DFT results

Hf-Ru-In compound HfRuIn5 in #123 by r²SCAN => ΔHf -0.16 eV/atom
Sc2CS in P-4m2 by r²SCAN => N(E) within ~0.2 eV of EF 0.092 states/eV per atom
Li5IrO4 (lithium iridium oxide) in #12 by TPSS => N(E) within ~0.2 eV of EF 0.349 states/eV per atom, spin polarization around the Fermi energy -99.92 %, largest on-site spin moment 1.309 μB
CaPtO3 in Cmcm, +0.75% shear strain between [100] and [010] by PBEsol (remark: doubtful) => directional harmonic mean hole mass ⟨1/mh*⟩⁻¹ 1.986 m0
Al4CO4 in #36, biaxial ε∥ = +2%, (001) plane by LAK => energy relative to the unstrained structure 7.811 meV per atom, direction-averaged in-plane stress σip (positive for tension) 5.105 GPa
Ni2Si3 in P-4c2 by r²SCAN => ΔHf -0.11 eV/atom
Ir-Cu-Hg-Ga compound IrCuHgGa in #119 by PBEsol => average volume per atom 15.0 A^3/atom
Cd4OS3 in Pmn21 by SevenNet-l3i5 (machine-learned potential) => lowest optical-branch frequency at the BZ center (negative for an imaginary mode) 43.17 1/cm
orthorhombic perovskite CaVO3 by PBEsol => Debye characteristic temperature from elastic data 750.6 K [experiment: Debye temperature = 368 K]
NaPrRuH6 (sodium praseodymium ruthenium hydride) in #129 by HSE06 (remark: doubtful: it includes the strain energy of another functional's geometry) => relative energy vs. F-43m ordering 33.47 meV per atom
Cu2CdSnTe4 in I-42m, +3% uniaxial strain along [110], other dimensions held by HSE06 => calculated lowest direct bandgap 0.521 eV
PtS2 (platinum sulfide) in #186, with the lattice vectors of PbS2 by GW (G₀W₀@HSE06) => calculated energy gap 1.77 eV [experiment: unstrained PtS2 (P-3m1): band gap = 0.95 eV]